Computed values

crystal & symmetry & case & functional & remark & result \\
\hline
trigonal AgAlS$_{2}$ & P3m1 & +1% biaxial strain parallel to (10-10), zero out-of-plane strain & PET-OMAD-S (machine-learned potential) & without LO-TO splitting & top optical phonon 433 cm-1 \\
monoclinic Li$_{3}$SbSeS$_{3}$ & Cm & - & r²SCAN & - & highest zone-centre vibration of the computed cell 382.2 cm⁻¹; energy of mixing from Li3SbS4 and Li3SbSe4 in the I-42m structure 1.733 meV/atom \\
rhombohedral Ta$_{4}$Mo$_{3}$ & R-3m & - & r²SCAN & - & resistivity from phonons at 300 K (in the basal plane) 10.57 μΩ cm; resistivity from phonons at 300 K (along c) 11.17 μΩ cm; electron-phonon coupling constant λ 0.442; electrons' mean free path at 300 K 9.532 nm \\
AlScZr2 & P4mm & - & GGA-PBEsol & - & elastic constant C13 82.01 GPa; elastic constant C33 105.2 GPa; elastic constant C44 54.62 GPa; Drude plasma energy (mean over directions) 3.925 eV; Drude plasma energy (in the basal plane) 4.349 eV; Drude plasma energy (along c) 2.898 eV \\